Computed values

| compound | case | functional | remark | result |
|---|---|---|---|---|
| gas-phase reaction Cu(MeCp)2 → Cu(MeCp) + MeCp | - | a collision-limit estimate on ωB97M-V//PBE0-D3(BJ) | not checked against measurements | log10 of an upper bound on the high-pressure rate constant in s⁻¹ at 200 °C -1.6; log10 of an upper bound on the high-pressure rate constant in s⁻¹ at 300 °C 2.1; log10 of an upper bound on the high-pressure rate constant in s⁻¹ at 400 °C 4.6 |
| gas-phase reaction SiCl3(hmds) → SiCl3 + hmds | hmds: bis(trimethylsilyl)amido | a collision-limit estimate on PBE0-D3(BJ) | not checked against measurements | log10 of an upper bound on the high-pressure rate constant in s⁻¹ at 200 °C -28.4; log10 of an upper bound on the high-pressure rate constant in s⁻¹ at 300 °C -19.7; log10 of an upper bound on the high-pressure rate constant in s⁻¹ at 400 °C -13.6 |
| gas-phase reaction [CaCl2]2 → 2 CaCl2 | - | a collision-limit estimate on CCSD(T)//PBE0-D3(BJ) | not checked against measurements | log10 of an upper bound on the high-pressure rate constant in s⁻¹ at 200 °C -6.7; log10 of an upper bound on the high-pressure rate constant in s⁻¹ at 300 °C -2.6; log10 of an upper bound on the high-pressure rate constant in s⁻¹ at 400 °C 0.3 |
| the gas-phase reaction TeMe(OH) → TeMe + OH | - | a collision-limit estimate on ωB97M-V//PBE0-D3(BJ) | not checked against measurements; spin-orbit coupling is treated only roughly | log10 of an upper bound on the high-pressure rate constant in s⁻¹ at 200 °C -11.4; log10 of an upper bound on the high-pressure rate constant in s⁻¹ at 300 °C -6.5; log10 of an upper bound on the high-pressure rate constant in s⁻¹ at 400 °C -3.0 |
| gas-phase reaction AlMe3(PMe3) → AlMe3 + PMe3 | - | a collision-limit estimate on ωB97M-V//PBE0-D3(BJ) | not checked against measurements | log10 of an upper bound on the high-pressure rate constant in s⁻¹ at 200 °C 8.9; log10 of an upper bound on the high-pressure rate constant in s⁻¹ at 300 °C 10.4; log10 of an upper bound on the high-pressure rate constant in s⁻¹ at 400 °C 11.5 |
| gas-phase reaction [GaFCl2]2 → 2 GaFCl2 | - | a collision-limit estimate on PBE0-D3(BJ) | not checked against measurements | log10 of an upper bound on the high-pressure rate constant in s⁻¹ at 200 °C 3.0; log10 of an upper bound on the high-pressure rate constant in s⁻¹ at 300 °C 5.9; log10 of an upper bound on the high-pressure rate constant in s⁻¹ at 400 °C 8.0 |
| gas-phase reaction Zn(acac)2(PMe3) → Zn(acac)2 + PMe3 | acac: acetylacetonato | a collision-limit estimate on ωB97M(2)//PBE0-D3(BJ) | not checked against measurements; at the collision or kT/h limit | log10 of an upper bound on the high-pressure rate constant in s⁻¹ at 300 °C 13.1 |
| the gas-phase reaction TiCl2(NMe2)2 → TiCl2(NMe2) + NMe2 | - | a collision-limit estimate on r²SCAN-D4//PBE0-D3(BJ) | not checked against measurements | log10 of an upper bound on the high-pressure rate constant in s⁻¹ at 200 °C -14.9; log10 of an upper bound on the high-pressure rate constant in s⁻¹ at 300 °C -8.9; log10 of an upper bound on the high-pressure rate constant in s⁻¹ at 400 °C -4.8 |
| gas-phase reaction AlHI2 → AlHI + I | - | a collision-limit estimate on ωB97M(2)//PBE0-D3(BJ) | not checked against measurements | log10 of an upper bound on the high-pressure rate constant in s⁻¹ at 200 °C -20.9; log10 of an upper bound on the high-pressure rate constant in s⁻¹ at 300 °C -14.3; log10 of an upper bound on the high-pressure rate constant in s⁻¹ at 400 °C -9.7 |
| gas-phase reaction [Hf(NH2)4]2 → 2 Hf(NH2)4 | - | a collision-limit estimate on r²SCAN-D4//PBE0-D3(BJ) | not checked against measurements | log10 of an upper bound on the high-pressure rate constant in s⁻¹ at 200 °C 4.6; log10 of an upper bound on the high-pressure rate constant in s⁻¹ at 300 °C 7.5; log10 of an upper bound on the high-pressure rate constant in s⁻¹ at 400 °C 9.5 |
| gas-phase reaction WF5(SH) → WF5 + SH | - | a collision-limit estimate on r²SCAN-D4//PBE0-D3(BJ) | not checked against measurements | log10 of an upper bound on the high-pressure rate constant in s⁻¹ at 200 °C -10.7; log10 of an upper bound on the high-pressure rate constant in s⁻¹ at 300 °C -5.7; log10 of an upper bound on the high-pressure rate constant in s⁻¹ at 400 °C -2.2 |
| gas-phase reaction InCl3(OH2) → InCl3 + H2O | - | a collision-limit estimate on ωB97M(2)//PBE0-D3(BJ) | not checked against measurements | log10 of an upper bound on the high-pressure rate constant in s⁻¹ at 200 °C 7.7; log10 of an upper bound on the high-pressure rate constant in s⁻¹ at 300 °C 9.2; log10 of an upper bound on the high-pressure rate constant in s⁻¹ at 400 °C 10.2 |
| gas-phase reaction HfCl4(NCMe) → HfCl4 + MeCN | NCMe: acetonitrile | a collision-limit estimate on ωB97M-V//PBE0-D3(BJ) | not checked against measurements | log10 of an upper bound on the high-pressure rate constant in s⁻¹ at 200 °C 9.6; log10 of an upper bound on the high-pressure rate constant in s⁻¹ at 300 °C 10.9; log10 of an upper bound on the high-pressure rate constant in s⁻¹ at 400 °C 11.8 |
| the gas-phase reaction Y(NMe2)3 → Y(NMe2)2 + NMe2 | - | a collision-limit estimate on r²SCAN-D4//PBE0-D3(BJ) | not checked against measurements | log10 of an upper bound on the high-pressure rate constant in s⁻¹ at 200 °C -15.4; log10 of an upper bound on the high-pressure rate constant in s⁻¹ at 300 °C -9.3; log10 of an upper bound on the high-pressure rate constant in s⁻¹ at 400 °C -5.1 |
| gas-phase reaction Ag(hfac)(C2Me2) → Ag(hfac) + butyne | C2Me2: 2-butyne, butyne: 2-butyne, hfac: hexafluoroacetylacetonato | a collision-limit estimate on r²SCAN-D4//PBE0-D3(BJ) | not checked against measurements | log10 of an upper bound on the high-pressure rate constant in s⁻¹ at 200 °C 3.2; log10 of an upper bound on the high-pressure rate constant in s⁻¹ at 300 °C 5.8; log10 of an upper bound on the high-pressure rate constant in s⁻¹ at 400 °C 7.7 |
| gas-phase reaction TaF4(NEt2) → TaF3(NEt2) + F | - | a collision-limit estimate on PBE0-D3(BJ) | not checked against measurements | log10 of an upper bound on the high-pressure rate constant in s⁻¹ at 200 °C -45.0; log10 of an upper bound on the high-pressure rate constant in s⁻¹ at 300 °C -34.0; log10 of an upper bound on the high-pressure rate constant in s⁻¹ at 400 °C -26.3 |
| gas-phase reaction Sn(NMe2)3(OH) → Sn(NMe2)2(OH) + NMe2 | - | a collision-limit estimate on CCSD(T)//PBE0-D3(BJ) | not checked against measurements | log10 of an upper bound on the high-pressure rate constant in s⁻¹ at 200 °C -6.9; log10 of an upper bound on the high-pressure rate constant in s⁻¹ at 300 °C -2.2; log10 of an upper bound on the high-pressure rate constant in s⁻¹ at 400 °C 1.1 |
| gas-phase reaction Si(NH2)(OMe)3 → Si(OMe)3 + NH2 | - | a collision-limit estimate on ωB97M(2)//PBE0-D3(BJ) | not checked against measurements | log10 of an upper bound on the high-pressure rate constant in s⁻¹ at 200 °C -35.3; log10 of an upper bound on the high-pressure rate constant in s⁻¹ at 300 °C -26.0; log10 of an upper bound on the high-pressure rate constant in s⁻¹ at 400 °C -19.4 |
| gas-phase reaction LaMe3 → LaMe2 + Me | - | a collision-limit estimate on r²SCAN-D4//PBE0-D3(BJ) | not checked against measurements | log10 of an upper bound on the high-pressure rate constant in s⁻¹ at 200 °C -9.0; log10 of an upper bound on the high-pressure rate constant in s⁻¹ at 300 °C -4.4; log10 of an upper bound on the high-pressure rate constant in s⁻¹ at 400 °C -1.1 |
| gas-phase reaction Li(EtCp) → Li + EtCp | - | a collision-limit estimate on r²SCAN-D4//PBE0-D3(BJ) | not checked against measurements | log10 of an upper bound on the high-pressure rate constant in s⁻¹ at 200 °C -18.5; log10 of an upper bound on the high-pressure rate constant in s⁻¹ at 300 °C -12.3; log10 of an upper bound on the high-pressure rate constant in s⁻¹ at 400 °C -7.9 |
| the gas-phase reaction SnMe2(OH)2 → SnMe(OH)2 + Me | - | a collision-limit estimate on ωB97M-V//PBE0-D3(BJ) | not checked against measurements | log10 of an upper bound on the high-pressure rate constant in s⁻¹ at 200 °C -13.1; log10 of an upper bound on the high-pressure rate constant in s⁻¹ at 300 °C -7.6; log10 of an upper bound on the high-pressure rate constant in s⁻¹ at 400 °C -3.8 |
| the gas-phase reaction InCl2(OSiH3) → InCl(OSiH3) + Cl | - | a collision-limit estimate on PBE0-D3(BJ) | not checked against measurements | log10 of an upper bound on the high-pressure rate constant in s⁻¹ at 200 °C -22.1; log10 of an upper bound on the high-pressure rate constant in s⁻¹ at 300 °C -15.3; log10 of an upper bound on the high-pressure rate constant in s⁻¹ at 400 °C -10.5 |
| gas-phase reaction NiCl2 → NiCl + Cl | - | a collision-limit estimate on ωB97M(2)//PBE0-D3(BJ) | not checked against measurements | log10 of an upper bound on the high-pressure rate constant in s⁻¹ at 200 °C -22.1; log10 of an upper bound on the high-pressure rate constant in s⁻¹ at 300 °C -15.4; log10 of an upper bound on the high-pressure rate constant in s⁻¹ at 400 °C -10.6 |
| gas-phase reaction In(NEt2)3 → In(NEt2)2 + NEt2 | - | a collision-limit estimate on ωB97M(2)//PBE0-D3(BJ) | not checked against measurements | log10 of an upper bound on the high-pressure rate constant in s⁻¹ at 200 °C -5.6; log10 of an upper bound on the high-pressure rate constant in s⁻¹ at 300 °C -1.0; log10 of an upper bound on the high-pressure rate constant in s⁻¹ at 400 °C 2.3 |